{"compound": "Li2GeI4", "space_group": "Imma", "method": "r²SCAN", "volume [Å³ per atom]": 33.3}
{"compound": "CuBe2BS4", "space_group": "Pmn21", "method": "derived from HSE06 and from r2SCAN's bands fitted to HSE06's (with spin-orbit coupling)", "calculated band gap with spin-orbit coupling [eV]": 3.69}
{"compound": "HgRb2O2", "space_group": "R-3m", "method": "r²SCAN", "electronic permittivity": 2.54, "lowest optical vibration at Γ [cm⁻¹]": 62, "highest vibration at Γ, with the longitudinal shift [cm⁻¹]": 672}
{"compound": "CuIrB", "space_group": "Fdd2", "method": "r²SCAN", "calculated band gap [eV]": 0.00}